PBEsol predicts that Ba2NbMoO6 (Fm-3m) (remark: not the ground state) has an electronic DOS in a window of about ±0.2 eV centered on the Fermi energy of 0.376 states/eV per atom, a spin polarization around the Fermi energy of 14.36 % and a maximum atom-resolved spin moment of 0.178 μB.

vdW-DF2 gives In8Al2P8BiSb (Pm) (+2% biaxial strain in the (010) plane, other dimensions held) a total energy per atom referenced to zero strain of 7.514 meV/atom and an avg. in-plane stress (+ = tension) of 1.963 GPa.